Computed values

r2SCAN+U gives CuFeGa4O8 (I-4m2, tetragonal) a crystallographic density Dx of 5.99 g/cm^3, an energy above the convex hull of competing phases of 63 meV per atom and a density of states at the Fermi energy of 0.37 per eV per atom. r²SCAN gives Lu5Ni2Pb (I4/mcm, tetragonal) a crystallographic density Dx of 10.84 g/cm^3, an energy above the convex hull of competing phases of 26 meV per atom, a cohesive energy Ec of 4.64 eV per atom and a density of states at the Fermi energy of 0.80 per eV per atom. r²SCAN predicts that La3ZnGe3 (Imm2, orthorhombic) has a crystallographic density Dx of 6.50 g/cm^3, an energy above the convex hull of competing phases of 36 meV per atom, a cohesive energy Ec of 4.40 eV per atom and a density of states at the Fermi energy of 0.44 per eV per atom. r²SCAN gives Cu3Ta2O8 (P-1, triclinic) a crystallographic density Dx of 7.53 g/cm^3, an energy above the convex hull of competing phases of 39 meV per atom and a cohesive energy Ec of 5.85 eV per atom. PBEsol gives TiSn2O4 (P42/mbc, tetragonal) a crystallographic density Dx of 5.46 g/cm^3 and an energy above the convex hull of competing phases of 8 meV per atom. r2SCAN+rVV10 predicts that Ag2CdSiTeS3 (Cm, monoclinic) has a crystallographic density Dx of 5.07 g/cm^3, an energy above the convex hull of competing phases of 79 meV per atom and a cohesive energy Ec of 3.47 eV per atom. r²SCAN gives Sc2O2Se (P-3m1, trigonal) a crystallographic density Dx of 4.66 g/cm^3, an energy above the convex hull of competing phases of 11 meV per atom and a cohesive energy Ec of 6.47 eV per atom. r²SCAN gives normal spinel magnesium indium sulfide a crystallographic density Dx of 4.03 g/cm^3, an energy above the convex hull of competing phases of -10 meV per atom and a cohesive energy Ec of 3.66 eV per atom. As measured, MgIn2S4 (Fd-3m) has a density of 4.132 g/cm³ (spinel, X-ray density). r2SCAN+U gives fingerite (Cu11V6O26) a crystallographic density Dx of 4.78 g/cm^3 and an energy above the convex hull of competing phases of 6 meV per atom. In experiments on Cu11V6O26 (P-1), the density is 4.776 g/cm³ (fingerite, from X-ray cell). r²SCAN predicts that CaAgVO4 (Pnma) has a crystallographic density Dx of 4.50 g/cm^3, an energy above the convex hull of competing phases of -11 meV per atom and a cohesive energy Ec of 5.41 eV per atom. r2SCAN+U predicts that CaPrCrO4 (Cmc21, orthorhombic) has a crystallographic density Dx of 5.58 g/cm^3 and an energy above the convex hull of competing phases of 42 meV per atom. r²SCAN predicts that Pd3Ge2 (Cmcm, orthorhombic) has a crystallographic density Dx of 9.75 g/cm^3, an energy above the convex hull of competing phases of 40 meV per atom, a cohesive energy Ec of 4.45 eV per atom and a density of states at the Fermi energy of 0.29 per eV per atom. r²SCAN gives SrGaN (P4/nmm, tetragonal) a crystallographic density Dx of 5.08 g/cm^3, an energy above the convex hull of competing phases of 22 meV per atom, a cohesive energy Ec of 3.86 eV per atom and a density of states at the Fermi energy of 0.17 per eV per atom. r²SCAN gives MnCo7 (Fm-3m, cubic) a crystallographic density Dx of 8.70 g/cm^3, an energy above the convex hull of competing phases of 58 meV per atom, a cohesive energy Ec of 4.54 eV per atom and a density of states at the Fermi energy of 0.69 per eV per atom. r2SCAN+D4 predicts that As2OS2 (P-1, triclinic) has a crystallographic density Dx of 3.76 g/cm^3 and an energy above the convex hull of competing phases of 69 meV per atom. r²SCAN gives Ca2Cu17 (R-3m, rhombohedral) a crystallographic density Dx of 7.50 g/cm^3, an energy above the convex hull of competing phases of 12 meV per atom, a cohesive energy Ec of 3.76 eV per atom and a density of states at the Fermi energy of 0.31 per eV per atom. r2SCAN+rVV10 gives KGe2N3 (Cmc21) a crystallographic density Dx of 4.83 g/cm^3, an energy above the convex hull of competing phases of -91 meV per atom and a cohesive energy Ec of 4.24 eV per atom. r²SCAN predicts that TiNiSi-type MnCoSi has a crystallographic density Dx of 6.55 g/cm^3, an energy above the convex hull of competing phases of -11 meV per atom, a cohesive energy Ec of 4.67 eV per atom and a density of states at the Fermi energy of 0.21 per eV per atom. r²SCAN gives Hf9Mo4Co (P63/mmc) a crystallographic density Dx of 12.48 g/cm^3, an energy above the convex hull of competing phases of -18 meV per atom, a cohesive energy Ec of 6.18 eV per atom and a density of states at the Fermi energy of 0.87 per eV per atom. r²SCAN predicts that V2SnC MAX phase (P63/mmc, hexagonal) has a crystallographic density Dx of 7.12 g/cm^3, an energy above the convex hull of competing phases of 42 meV per atom and a density of states at the Fermi energy of 0.63 per eV per atom. r²SCAN predicts that ScInS3 (I41/amd, tetragonal) has a crystallographic density Dx of 3.63 g/cm^3, an energy above the convex hull of competing phases of 29 meV per atom and a cohesive energy Ec of 4.51 eV per atom. r²SCAN gives Ca3ZnSi2 (Pnma, orthorhombic) a crystallographic density Dx of 2.69 g/cm^3, an energy above the convex hull of competing phases of 46 meV per atom, a cohesive energy Ec of 3.34 eV per atom and a density of states at the Fermi energy of 0.33 per eV per atom. r²SCAN predicts that NdAuGa3 (I4mm) has a crystallographic density Dx of 9.18 g/cm^3, an energy above the convex hull of competing phases of -27 meV per atom and a density of states at the Fermi energy of 0.22 per eV per atom. r2SCAN+rVV10 gives SrBiBS4 (C2/m) a crystallographic density Dx of 4.48 g/cm^3, an energy above the convex hull of competing phases of 18 meV per atom and a cohesive energy Ec of 4.35 eV per atom.